Computed values

compound & space group & functional & remark & calculated Eg^dir [eV] \\
\hline
monoclinic GeHg₃Se₄ & C2, monoclinic & optPBE-vdW & doubtful: it relaxed to a cell whose proportions differ from the given one's by over 8% & 1.572 \\